Simulation summary

crystal & space group & system & method & remark & result & lab value \\
\hline
SiC & P-6m2, #187 & two-dimensional structure, 4 ML & LAK & doubtful & ionization potential (IP) 5.36 eV & SiC (phase not stated): ionisation energy 6.46 eV (p-type; sum of electron affinity and band gap) \\
FeCu (11-20) surface & R-3m, #166 & d_slab = 4.9 Å & PBEsol & - & work function 4.35 eV & - \\
TaW & - & (100) film, about 8 Å thick & PBEsol & - & a-axis length 4.514 Å; unit cell dimension b 4.563 Å; mean NN distance 2.668 Å; vertical height h between the lowest and highest atoms 6.247 Å & - \\
NiPtCu₆ & P-6m2, #187 & - & EAM (force field) & - & bulk modulus 143 GPa & - \\
Bi₂SbTe₃ & P3m1, #156 & - & PBE+D3(BJ) & - & a-axis length 4.381 Å; lattice parameter c 23.61 Å & - \\
stannite ZnCu₂GeS₄ & I-42m, #121 & - & PET-MAD-S 1.6 (machine-learned potential) & - & volume 18.6 A^3/atom & - \\
FeCo3 & C2/c & - & MACE-MPA-0 (machine-learned potential) & without LO-TO splitting & highest phonon wavenumber at q = 0 (without LO–TO splitting) 231 cm^-1 & - \\
AlGa₄P₅ & Cm, #8 & - & PBE & - & a-axis length 12.91 Å; unit cell dimension b 3.894 Å; lattice parameter c 9.534 Å & - \\
NiPtFe & P3m1, #156 & - & PBEsol & - & average DOS within approximately ±0.4 eV of the Fermi level 0.965 states/eV per atom; near-EF spin polarization -50.07 %; highest spin magnetic moment among all atomic sites 2.776 μ_B & - \\
TiNbO4 & Cmmm & (100) surface, 9.9 Å film & PBEsol & - & surface formation energy 0.95 J m-2 & - \\
A15 IrV₃ & - & Fe on the Ir site, 1 of 8 replaced & PET-OMat-S (machine-learned potential) & - & substitution energy 1.37 eV & - \\
Mg (10-11) surface & R-3m, #166 & d_slab = 11.0 Å & LDA & - & average DOS within approximately ±0.2 eV of the Fermi level 0.411 states/eV per atom & - \\